First-principles data

monoclinic Ca3Al2In4 (space group C2/m, No. 12) / DFT (PBEsol) / avg. 1NN shell distance (Ca site) 3.353 Å
monoclinic Ca2GaTe4 (space group P21/m, No. 11) / r2SCAN meta-GGA (remark: doubtful: the result may have an error that comes from the set-up or the analysis) / avg. 1NN shell distance (Ca site) 3.451 Å